First-principles data

trigonal TiPt₂Se₆ (space group P-3m1, trigonal) | PBE+D3(BJ) | average volume per atom 20 A^3/atom
SnS₂, atomically thin sheet | WC | ionization potential 6.8 eV